Simulation summary

## Sr2Pd6AlP [No. 166]
r2SCAN meta-GGA results
reflectance (450 nm): 49 %
reflectance (550 nm): 49 %
reflectance (633 nm): 50 %
reflectance (650 nm): 50 %

## Li3La2AlSn4 [P-4m2]
r2SCAN meta-GGA results
reflectance (450 nm): 55 %
reflectance (550 nm): 51 %
reflectance (633 nm): 50 %
reflectance (650 nm): 49 %

## CeNi4Cd [No. 216]
r2SCAN meta-GGA results
reflectance (450 nm): 52 %
reflectance (550 nm): 64 %
reflectance (633 nm): 60 %
reflectance (650 nm): 61 %

## Zr2BiSb [No. 194]
r2SCAN+rVV10 results
reflectance (450 nm): 47 %
reflectance (550 nm): 45 %
reflectance (633 nm): 47 %
reflectance (650 nm): 48 %

## LaMg2Ge [No. 123]
r2SCAN meta-GGA results
reflectance (450 nm): 54 %
reflectance (550 nm): 61 %
reflectance (633 nm): 64 %
reflectance (650 nm): 64 %

## Ca2Au3Ga2 [No. 12]
r2SCAN meta-GGA results
reflectance (450 nm): 60 %
reflectance (550 nm): 63 %
reflectance (633 nm): 64 %
reflectance (650 nm): 64 %

## LaNi4Cu8 [I4/mmm]
r2SCAN meta-GGA results
reflectance (450 nm): 55 %
reflectance (550 nm): 56 %
reflectance (633 nm): 56 %
reflectance (650 nm): 57 %

## Ni2CoGe [No. 139]
r2SCAN meta-GGA results
reflectance (450 nm): 57 %
reflectance (550 nm): 63 %
reflectance (633 nm): 65 %
reflectance (650 nm): 65 %